Calculated properties

compound & system & functional & remark & energy change on ligand uptake [eV] \\
\hline
ZrF4(-111) in the β phase & reaction ZrBr3* + F* + SiBr4(g) → ZrBr4* + SiFBr3(g) at a top Zr atom (originally bonded to 6 F), 1.80 nm² cell & rev-vdW-DF2//r2SCAN+rVV10 & not checked against measurements; a state may be metastable & 0.46 \\
fluorinated m-HfO2(-111) with 18.3 F/nm² & reaction HfCl* + F* + SiCl4(g) → HfCl2* + SiFCl3(g) at a top Hf atom (originally bonded to 6 F; already out on the surface, 6.3 Å from its lattice site), in a rebuilt form of the surface, 1.31 nm² cell & RPBE//r2SCAN+rVV10 & not checked against measurements; the surface has many rebuilt forms, and lower ones may exist; the surface is metastable, as it has a lower form & -0.15 \\